{"formula": "Ge-O bond-breaking reaction in wet etching of Ge silicate by aqueous HCl (cluster model GeF3-OSi(OH)3)", "case": "microsolvated by 3 additional H2O, c(preassociated etchant) = 1 mol/L, associative path", "xc": "ωB97M-V/SMD//B3LYP-D4", "remark": "this method missed its lab check; no saddle was found, so a constrained structure stands in for it", "electronic energy of transition state 1 (germanium–chlorine bond formation) referenced to the infinitely separated reactants [kJ mol⁻¹]": -46.5}
{"formula": "aqueous-phase reaction of OH⁻ with GeH2(GeH3)-GeH3 (Ge cluster model) that breaks the Ge-Ge bond", "case": "1 additional explicit water molecule(s), etchant 1 mol/L, direct mechanism without adduct", "xc": "ωB97M-V/SMD//B3LYP-D4", "remark": "this method missed its lab check; no saddle was found, so a constrained structure stands in for it; with so few waters the separated reactants lie too high, so the etchant seems too reactive", "electronic energy of the first transition state relative to the separated reactants (Ge-O forms and Ge-Ge breaks) [kJ/mol]": 18.5}
{"formula": "reaction of HCl with GaCl2(H2O)–NH2 (model compound for GaN) that cleaves the Ga–N linkage in aqueous solution", "case": "with 3 extra waters treated explicitly, 1 mol L⁻¹ preassembled etchant, metal first coordinates the incoming group", "xc": "ωB97M-V/SMD//B3LYP-D4", "remark": "this method missed its lab check; includes the metal's uptake of water; the metal may hold too few waters", "electronic energy of transition state 1 (gallium–chlorine bond formation) referenced to the infinitely separated reactants [kJ mol⁻¹]": -58.4, "relative electronic energy of transition state 2 (Ga-N scission and H transfer, separated reactants as zero) [kJ mol⁻¹]": -16.5}
{"formula": "the aqueous cleavage of the Zn-O bond of Zn(OH)(H2O)2-OSn(OH)3 (a cluster model of an oxide of In, Ga, Zn or Sn, such as IGZO or ITO) by H3PO4", "case": "3 further explicit waters, etchant at 1 mol/L, a path on which the metal first binds the new group", "xc": "ωB97M-V/SMD//B3LYP-D4", "remark": "this method missed its lab check; a structure keeps a stray imaginary mode; includes the metal's uptake of water; the metal may hold too few waters; forms with a further bridge, which can be much lower, were left out", "electronic energy of transition state 1 (zinc–oxygen bond formation) referenced to the infinitely separated reactants [kJ mol⁻¹]": -204.7}
{"formula": "the aqueous cleavage of the Ti-N bond of TiF3-NH2 (a cluster model of the oxidised surface of a nitride of Ti) by H2O2 (keeping its O-O bond)", "case": "3 further explicit waters, etchant at 1 mol/L, a path on which the metal first binds the new group", "xc": "ωB97M-V/SMD//B3LYP-D4", "remark": "this method missed its lab check; no saddle was found, so a constrained structure stands in for it; includes the metal's uptake of water; the metal may hold too few waters", "electronic energy of transition state 1 (titanium–oxygen bond formation) referenced to the infinitely separated reactants [kJ mol⁻¹]": -131.6}
{"formula": "Si–Ge oxidation reaction between HO2⁻ and the Si(OH)2F–GeH3 molecular cluster model of SiGe in aqueous solution", "case": "stepwise oxidation mechanism, 3 additional explicit waters, etchant concentration 1 mol/L", "xc": "ωB97M-V/SMD//B3LYP-D4", "remark": "this method missed its lab check; the vibrations don't confirm a saddle", "electronic energy of transition state 1 (silicon–oxygen bond formation) referenced to the infinitely separated reactants [kJ mol⁻¹]": -56.3}